Computed values

Crystal  Theory  Remark  Result
Ru(0001)/AlF$_3$(01$\bar{1}$2) (rhombohedral trifluoride structure) interface  r2SCAN+rVV10 with HSE06 band edges  -  electron injection barrier 2.36 eV
Fm-3m Ir(111) on R-3m AgScO2(01-12)  r2SCAN+rVV10 with HSE06 band edges  this method failed a lab check: a barrier's change between two metals on one substrate  electron injection barrier 1.74 eV; hole injection barrier 1.78 eV
Fm-3m Au(100) on I4/mmm Ca4Sb2O(001)  r2SCAN+rVV10 with HSE06 band edges  this method failed a lab check: a barrier's change between two metals on one substrate  electron injection barrier 0.458 eV; hole injection barrier 0.907 eV
Pt$_2$Si(101)/Y$_2$SiO$_5$(10$\bar{1}$) stack  r2SCAN+rVV10 with HSE06 band edges  this method failed a lab check: a barrier's change between two metals on one substrate  electron injection barrier 2.75 eV; hole injection barrier 3.81 eV
Mo$_3$Ga(100)/CaGe$_2$O$_5$(100) stack  r2SCAN+rVV10 with HSE06 band edges  this method failed a lab check: a barrier's change between two metals on one substrate  electron injection barrier 1.20 eV; hole injection barrier 3.47 eV
LaCuO$_3$(01$\bar{1}$2)/ilmenite-type CaSnO$_3$(10$\bar{1}$4) stack  r2SCAN+rVV10 with HSE06 band edges  this method failed a lab check: a barrier's change between two metals on one substrate  electron injection barrier 2.35 eV; hole injection barrier 2.45 eV
I41md NbAs(101) on P63/mmc InGaO3(10-10)  r2SCAN+rVV10 with HSE06 band edges  this method failed a lab check: a barrier's change between two metals on one substrate  electron injection barrier 0.0798 eV; hole injection barrier 3.22 eV
Ag(111)/Y$_2$Si$_2$O$_7$(110) (thortveitite structure) interface  r2SCAN+rVV10 with HSE06 band edges  -  electron injection barrier 2.74 eV
R-3m PtCoO2(01-12) on Pmn21 Cu2ZnSiS4(010)  r2SCAN+rVV10 with HSE06 band edges  this method failed a lab check: a barrier's change between two metals on one substrate  electron injection barrier 1.48 eV; hole injection barrier 1.22 eV
ZrNCl monolayer/Ta$_2$Se interface  r2SCAN+rVV10 with HSE06 band edges  this method failed a lab check: a barrier's change between two contacts, against spectra  electron injection barrier 0.188 eV; hole injection barrier 2.69 eV
Ni$_3$P(100)/Si(100) stack, lattice match 2  r2SCAN+rVV10 with HSE06 band edges  this method failed a lab check: a barrier's change between two metals on one substrate  electron injection barrier 0.685 eV; hole injection barrier 0.430 eV
Ca(110)/BaSiN$_2$(010) stack  r2SCAN+rVV10 with HSE06 band edges  this method failed a lab check: a barrier's change between two metals on one substrate  electron injection barrier 1.31 eV; hole injection barrier 2.83 eV
hexagonal NbN(10$\bar{1}$2)/ZnIn$_2$Se$_4$(001) stack, lattice match 4  r2SCAN+rVV10 with HSE06 band edges  this method failed a lab check: a barrier's change between two metals on one substrate  electron injection barrier 0.604 eV; hole injection barrier 1.21 eV
ScS(100)/ThOTe(001) stack  r2SCAN+rVV10 with HSE06 band edges  this method failed a lab check: a barrier's change between two metals on one substrate  electron injection barrier -0.403 eV; hole injection barrier 0.945 eV
hexagonal C(0001)/BaO$_2$(001) stack, lattice match 2  r2SCAN+rVV10 with HSE06 band edges  this method failed a lab check: a barrier's change between two metals on one substrate  electron injection barrier 2.61 eV; hole injection barrier 1.25 eV
Pm-3m LiTl(110) on R-3c Ga2O3(0001), fit 3  r2SCAN+rVV10 with HSE06 band edges  this method failed a lab check: a barrier's change between two metals on one substrate  electron injection barrier 0.872 eV; hole injection barrier 3.76 eV